gaseous BBr2OH by ωB97X-D3(BJ) => dipole moment 1.79 D
gaseous Rh(C10H16)(C5Me5) (C10H16 has SMILES CC1=C(C)C(C)C(C)=C1C), from the crystal with space group Pbca, 8 formula units per primitive cell by rev-vdW-DF2 => dipole moment 0.76 D, mean Rh-C bond length 2.190 Å